{"formula": "amorphous InGaZnO4 (cooled at 270 K/ps)", "case": "O atom (bonded to 1 In, 1 Ga and 2 Zn; 3.76 Å from the defect) at an O vacancy holding one H (charge +1; as H on metal; the missing O was bonded to 2 In and 1 Ga; nearest metals Ga at 1.9 Å, In at 2.1 Å, In at 2.5 Å, Ga at 3.5 Å and In at 3.5 Å)", "xc": "HSE06 on r2SCAN geometries", "remark": "such values missed their lab check; a learned potential made the glass", "quadrupole coupling C_Q of ¹⁷O [MHz]": -2.17}